Simulation summary

Q: What does r2SCAN give for Lu in dilute solid solution in Ta4CN (space group C2/m)?
A: The E_sol(Lu_Ta) is -0.44 eV, the ΔH_sol(Lu on Ta site) at saturation is 0.99 eV and the relaxation volume of Lu on the Ta site is 4.6 Å^3.